Computed values

formula & symmetry & case & method & result \\
\hline
ordered Hf0.5Zr0.5O2 & Pc, no. 7 & La(Zr)–Si(Hf) center, polar orthorhombic phase, Hf and Zr in alternate (001) planes, charge -1, C1 symmetry, local vibrational mode: the highest of 3, mainly a stretch of O-Si & r2SCAN & normalized kinetic energy distribution (KED) weight in the mode for a neighboring O atom 1.66 Å away from the defect's Si 0.58; fraction of the mode's kinetic energy localized on the defect's Si atom 0.26; normalized kinetic energy distribution (KED) weight in the mode for a neighboring O atom 1.68 Å away from the defect's Si 0.02 \\
diamond (carbon) & - & Al(C)–N(C) center, charge -2, Cs symmetry, local vibrational mode: the only one & r2SCAN & fraction of the mode's kinetic energy localized on the defect's N atom 0.52; greater of the fractional contributions to the mode kinetic energy from the 2 C neighbours 1.36 Å away from the N of the defect 0.23; kinetic energy fraction of the mode localized on the smaller contributor of the 2 C neighbors at 1.36 Å from the defect N 0.22; angle of the mode eigenvector to a ⟨110⟩ axis at the defect's nitrogen atom 0 deg \\